First-principles data

[RPBE] AgAl24Ti7 in P4/mmm, #123, compare: mixture: bandgap computed using the RPBE functional = 0.00 eV
[RPBE] Li9Pd3Sr in C2/m, #12, compare: elements: bandgap computed using the RPBE functional = 0.00 eV
[RPBE] DyTl in Pm-3m, compare: structure (remark: 4f levels left out): bandgap computed using the RPBE functional = 0.00 eV
[RPBE] Sc5Se6 in C2/m, #12, compare: mixture: bandgap computed using the RPBE functional = 0.00 eV
[RPBE] IrZnZr in Cmcm, #63, compare: mixture: bandgap computed using the RPBE functional = 0.00 eV
[RPBE] CoLaSb2 in P4/nmm, #129, compare: mixture: bandgap computed using the RPBE functional = 0.00 eV
[RPBE] AuN4Ti5 in R-3m, #166, compare: mixture: bandgap computed using the RPBE functional = 0.00 eV